Computed values

crystal & case & method & remark & change in the vacuum level from the unmodified surface, with potentials aligned deep in the slab [eV] \\
\hline
AlN(0001) with F at three quarters of a monolayer relative to top Al, after HF adsorption of 6.0 per nm² & 1.00 nm² cell & RPBE//r²SCAN+rVV10 & a rebuilt layer, which a real surface needn't reach; the polar slab has an unscreened field & -0.27 \\
(0001)-oriented α-Al$_2$O$_3$ with 7.3 HF/nm² adsorbed on a previously adsorbate-free surface & 1.37 nm² cell & RPBE//r²SCAN+rVV10 & a rebuilt layer, which a real surface needn't reach & 0.86 \\